MoTiC (#160) by AM05 → density of states within about 0.4 eV of the Fermi level 0.751 states/eV per atom
Al$_3$BAs$_4$ (#8) by GAM → formation energy 0.28 eV/atom
Zr2FePtSb2 (I-42d), neutral Fe antisite on the Pt site, 24-atom cell by PBEsol+SOC (remark: doubtful) → net spin moment of the cell 1.952 μB
CoAl3 (P63/mmc) by BEEF-vdW → volume 14.1 Å³/atom
InPdCa (#157), Pt dopant on a Pd site (next to 3 Ca and 6 In), substitution level 1/9 by HSE → substitution energy -0.33 eV
cadmium tin phosphide chalcopyrite, Ag dopant on a Cd site, substitution level 1/8 by SevenNet-l3i5+D3(BJ) (machine-learned potential) → substitution energy 0.88 eV
RhSr$_3$N$_3$ (#176), In dopant on a Rh site, substitution level 1/4 by HSE → density of states within about 0.4 eV of the Fermi level 0.147 states/eV per atom
Al$_4$GaP$_2$As$_3$ (#160), Cd dopant on a Ga site, substitution level 1/4 by r²SCAN (remark: doubtful: the moment doesn't fit the electron count, so bands are partly filled on this k-mesh) → net spin moment of the cell 0.556 μB, largest spin moment on one atom 0.093 μB
InAl5As4Sb2 (P3m1), Sn substituting for Al (site 4 of 5), 1 in 20 by vdW-DF2 (remark: doubtful: the moment doesn't fit the electron count, so bands are partly filled on this k-mesh) → net spin moment of the cell 0.657 μB, largest spin moment on one atom 0.084 μB
tristrontium dibismuthide (Sr$_3$Bi$_2$) (#164) by RPA@r²SCAN (remark: doubtful: it includes the strain energy of another functional's geometry) → formation energy -1.06 eV/atom
AgYSe$_2$ (#19), Ca dopant on an Y site, substitution level 1/8 by HSE → computed widest gap near the Fermi level 1.991 eV, computed gap between filled and empty levels 0.000 eV
Cd3HgO4 (Pmn21), (010) surface, 12.7 Å film by GAM → ionization potential 5.73 eV
Sc10CoNi (P-1) by WC → density of states within about 0.4 eV of the Fermi level 1.329 states/eV per atom
HfZrGa2 (I-4m2) by MACE-MPA-0 (machine-learned potential) → lowest optical phonon at the zone centre (negative if imaginary) 52.86 cm⁻¹
NiCaAsN (#129) by GGA-PBEsol → computed band gap 0.00 eV
InCoIrHf(110) (#216), 9.0 Å thick by r²SCAN → magnetic moment 0.27 μB/atom
Sr3HfFe2O9 (P-3m1), neutral Fe vacancy, 45-atom cell, from the pure elements by r²SCAN → formation energy 7.30 eV
Pt2NiAg, (11-20) film, about 8 Å thick, with Au for the outermost Ag by HSE12 → computed band gap 0.00 eV
Zn$_3$AsCl$_3$ (#6) by GW (G₀W₀@HSE06) → computed widest gap near the Fermi level 2.897 eV, computed gap between filled and empty levels 2.897 eV
Sn$_4$As$_3$S (#65) by AM05 (remark: doubtful: the cell's symmetry or starting geometry may have kept it from a lower structure) → density of states within about 0.4 eV of the Fermi level 0.427 states/eV per atom
SnFeMn$_2$ (#216) by PET-OMat-S (machine-learned potential) → longitudinal speed of sound in a polycrystal 4.622 km/s, transverse speed of sound in a polycrystal 2.488 km/s, elastic Debye temperature 347.0 K
InZn$_3$Pd$_4$La$_2$ (#115), neutral missing La atom, 30-atom supercell, referenced to the pure elements by PET-MAD-S 1.6 (machine-learned potential) → formation energy 3.50 eV
Sn$_3$InAg$_2$Zr$_2$ (#69) by GGA-PBEsol → formation energy -0.32 eV/atom
Sc$_2$Se(100) (#62), 14.4 Å thick by HSE12 → work function 3.41 eV